crystal & symmetry & system & method & remark & result \\
\hline
the gas-phase ion-pair formation e⁻ + SiH2Cl → SiH2⁺ + Cl⁻ + e⁻ & - & - & PBE0-D3(BJ)//ωB97X-D3(BJ) & not checked against measurements & thermodynamic threshold (T = 0 K) 9.29 eV \\
clean TiN (100) facet & - & reaction [C2H2N3]* + Ru(EtCp)2 → EtCp* + [C2H2N3]Ru(EtCp)* (Ru(EtCp)2 = bis(ethylcyclopentadienyl)ruthenium) at a full inhibitor layer of 1,2,4-triazole (bound by triazole → C2H2N3* + ½ H2; 5.6 per nm²), 1.78 nm² surface unit cell, gas-phase pressure of 10 Pa & transition-state theory on r²SCAN+rVV10 & not checked against measurements; from a constrained structure, not a true saddle; with estimated vibrations & log10 of the prefactor of the reaction from the adsorbed state in s⁻¹ at 250 °C 13.5; log10 of the surface reaction rate constant relative to the adsorbed state, k in s⁻¹, T = 250 °C -72.6 \\
Co & No. 194 & oxygen atoms inserted at random interstitial positions, c = 6.2/100 per lattice site, FM starting guess, static ions, averaged over current directions & LDA + Kubo-Greenwood on PBEsol geometries & not checked against measurements & single-spin-channel residual resistivity ρ0 (spin parallel to the initial magnetisation) 180 micro-ohm cm; spin-down residual resistivity (spin antiparallel to the initial moments) 110 micro-ohm cm \\
reaction [MnF(H₂O)₅]⁺(aq) ⇌ [MnF(OH)(H₂O)₄](aq) + H⁺(aq) & - & - & r²SCAN-D4/SMD//B3LYP-D4 with 12 explicit outer waters & the same calculation in ωB97M-V/SMD missed its lab check; the method's mean absolute error on like measurements is 2.6 log units & ionisation constant pKa at 25 °C 7.3 \\
nickel silicide NiSi₂ & No. 225 & fluorine interstitial (Fᵢ) & RPBE & not checked against measurements; the real crystal may never be dilute in its defects & relative formation energy of F (most stable site = 0) under extreme Ni-rich conditions, at which a native defect forms at no energy cost 0.76 eV; relative formation energy of F (most stable site = 0) under extreme Si-rich conditions, at which a native defect forms at no energy cost 0.73 eV; relative formation energy of F (most stable site = 0) at chemical potentials midway between the two limits 0.43 eV \\
amorphous mixed oxide of indium, gallium and zinc in the atomic proportions 2:2:1 & - & 98 O atoms, sample 2, generated by quenching, no defect introduced & r2SCAN & such values missed their lab check; a learned potential made the glass & average magnitude of the ¹⁷O quadrupole coupling constant C_Q over all O atoms 4.05 MHz; mean absolute value of C_Q (e²qQ/h) for ¹⁷O at the 65 sites bound to 3 metal centres 4.86 MHz; mean absolute value of C_Q (e²qQ/h) for ¹⁷O at the 31 sites bound to 4 metal centres 2.50 MHz \\
niobium nitride Nb₂N & No. 162 & molybdenum diffusion via vacancies, substitutional on the Nb site, paired with V_Nb & RPBE on r²SCAN geometries & not checked against measurements & Eb(solute–vacancy), with Eb > 0 for attraction 0.18 eV \\
dissociation of adsorbed HCOO into adsorbed CO₂ and H on Mo(111) & - & - & RPBE//rev-vdW-DF2 & the path may rise further; only an estimate, as no saddle converged & transition-state energy relative to the adsorbed reactant 0.42 eV \\
AlN(0001) with 75% NH₂ and 25% NH₃ on the top-layer Al sites & - & F atom (in C4HF5; bonded to C; F-C 1.39 Å; one of 3 alike) of reacted hexafluorobutadiene (split into C4HF5 (with H from the slab, on N) and F (with no bond to the surface)), coverage = 1.00/nm2 & r²SCAN+rVV10 & the slab has an unscreened polarization field; other products may be lower & height above the topmost non-hydrogen atom of the adsorbate-free surface 2.0 Å \\
vacancy-compensated Mg-doped Pca2₁ ZrO₂, Mg on 3.12% of cation sites and vacancies on 1.56% of O sites & - & epitaxially strained to the (111) plane of the polar phase at +3% biaxial strain, in its own lowest-energy orientation, single Zr₃₁MgO₆₃ SQS & LDA & not checked against measurements; the best-oriented polar phase is strongly distorted & calculated band gap Eg (counting any defect levels) 3.7 eV \\
HfRhSn intermetallic & No. 190 & r2SCAN lattice parameters and atomic positions & r²SCAN+SOC & - & ρ₀λ product along a (constant mean free path approximation) 87.1 ×10⁻¹⁶ Ω m²; ρλ along the c axis at constant λ 17.1 ×10⁻¹⁶ Ω m²; ρλ product (constant mean free path, from the direction-averaged conductivity) 36.9 ×10⁻¹⁶ Ω m² \\
dissociation of COH* into OH* and C* on Mo/N-terminated β-Mo₂N(001) & - & - & rev-vdW-DF2 & - & r(C···O) of the scissile bond in the transition structure 1.75 Å; ν_imag of the transition state (magnitude, slab frozen) 335 cm-1; q_ads(TS), net Bader charge -1.23 e; change in forward activation energy on including zero-point energy -0.03 eV \\